Simulation summary

compound, symmetry, system, method, remark, result
CH3CH2CH(ads) → CH3CH2C(ads) + H(ads) on Si-terminated C54-phase TiSi2(111), -, -, rev-vdW-DF2, this method missed its lab check, activation energy from the adsorbed reactant 0.59 eV
anatase (TiO2), -, "diffusion of interstitial H, path: the lowest for long-range travel within one plane, charge +1", PBEsol, not checked against measurements, E_mig 0.49 eV
adsorbate-free Mo(110), -, "Cl atom (bonded to 3 Mo of the surface; one of 2 alike) of reacted SiCl2 (split into Si (on Mo) and 2 × Cl (on Mo)), at a coverage of 0.89/nm²", r2SCAN on r2SCAN+rVV10 geometries, other products may be lower, "ground-state Bader charge of Cl -0.63 e; Bader atomic charge q(Cl) in the core-hole final state, hole charge counted -0.11 e; ΔN_Bader of the adsorbate (core-hole state minus ground state, overestimates charge transfer) 0.53"
a-Si3N4 surface bearing 4.3 NH2 groups and 4.3 NH groups per nm², -, "reaction CF3C2H4SH → C3H4F3S* + H* (by S-H scission, opening one of the surface's Si-N bonds), supercell area of 1.16 nm²", rev-vdW-DF2//r2SCAN+rVV10, not checked against measurements; its edge-sharing tetrahedra may be unusually reactive; one patch of a glass that a learned potential made; the slab has a lower form, "reaction energy before product desorption, relative to the separated reactants -0.50 eV"
"zinc-blende SiC (3C, F-43m) with 3.7% Ga substitution on the Si sublattice (1.8×10²¹ dopants/cm³)", -, "non-SOC calculation, ordered array of neutral impurities, host at its undoped r2SCAN lattice constants", TASK on r2SCAN geometries, not checked against measurements, "doping-induced valence band edge shift (aligned at the host cores) 0.205 eV; spectral weight retained by the valence band edge 78 %; Ga share of the VB edge 7.0 %; CBM shift upon doping, with host-core alignment 0.124 eV; unfolded spectral weight of the conduction band minimum 98 %; Ga character at the bottom of the conduction band 2.5 %"
α-cristobalite SiO2(101) with 4.9 NH2 per nm², -, "gain peak (mostly the bend of NH bonded to Hf and Si) in the infrared difference spectrum (after less before, reacting groups only, field normal to the surface, 20 cm-1 line width) of the step N-H* + Hf(NEtMe)4 → N-Hf(NEtMe)3* + HNEtMe, 1.6 nm² cell", r2SCAN+rVV10, such values missed their lab check in r2SCAN+rVV10; one of several forms of this termination; the product may have lower forms, harmonic frequency ω 1052 1/cm
Ru, #194, "diffusion of interstitial N, fastest direction: [001]", r2SCAN + harmonic transition-state theory, this method missed its lab check on diffusivities, log₁₀ D (D in m²/s) at 100 °C -20.3; log₁₀ D (D in m²/s) at 400 °C -14.2; log₁₀ D (D in m²/s) at 800 °C -11.3; Arrhenius activation energy E_a of diffusion at 400 °C 1.02 eV; base-10 logarithm of the Arrhenius prefactor for diffusion in m²/s at 400 °C -6.5
gas-phase bond fission of TeO2(OH)2 yielding TeO(OH)2 + O, -, -, B2GP-PLYP-D3(BJ)//ωB97X-D3(BJ), not checked against measurements, BDE at 0 K 2.06 eV
vapor-phase ZrF3(NH2) splitting into neutral ZrF3 and NH2 fragments, -, -, B2GP-PLYP-D3(BJ)//ωB97X-D3(BJ), not checked against measurements, BDE at 0 K 4.36 eV
oxygen vacancy (V_O) in amorphous indium gallium zinc oxide with In:Ga:Zn = 1:4:1, -, "sample #5, 174 atoms", HSE06 (relaxed in HSE06) + transition-state theory with r2SCAN prefactors, a learned potential made the glass; not checked against measurements, "log10 D (cm²/s) at 100 °C, q = +2 -20.6; log10 D (cm²/s) at 200 °C, q = +2 -16.4; log10 D (cm²/s) at 300 °C, q = +2 -13.7; log10 D (cm²/s) at 400 °C, q = +2 -11.9"
monoclinic HfO2, P21/c, "Os on Hf's site, net spin 1 μB at charge -1 and 0 μB at charge -2", HSE06 + one-dimensional multiphonon theory, "the carrier changes its orbital on the way; such values missed their lab check badly, and real capture can be far faster", "electron trapping cross-section at 300 K, direct multiphonon mechanism, trap charge -1 before capture 8.4e-17 cm²; electron trapping cross-section at 150 K, direct multiphonon mechanism, trap charge -1 before capture 2.2e-17 cm²; electron trapping cross-section at 450 K, direct multiphonon mechanism, trap charge -1 before capture 1.4e-16 cm²; direct multiphonon electron capture coefficient at 300 K for the defect in charge state -1 7.9e-10 cm³/s; apparent activation energy for thermally activated electron capture, from σ_n(T) near 300 K, capture at charge -1 0.04 eV"
"H atom transfer from adsorbed SiH3CH3 to the Si-terminated NiSi2(111) surface, leaving SiH2CH3*", -, -, optB88-vdW//rev-vdW-DF2, not checked against measurements, reaction energy for separately adsorbed reactants and products -0.73 eV